formula & system & theory & remark & Ta-N distance in the transition state (breaking bond) [Å] & magnitude of the transition state's imaginary frequency (rigid slab) [cm-1] & net Bader charge on the adsorbate in the transition state [e] & zero-point correction to the forward barrier [eV] \\
\hline
the reaction Ta(N(CH3)2)2* → Ta(N(CH3)2)* + N(CH3)2* on Al-terminated Al3Ta(110) precovered with 17.2 Al per nm² & 1.4 nm² cell & rev-vdW-DF2 & a lower path, on which other bonds change too, may exist & 3.27 & 34 & -0.95 & -0.04 \\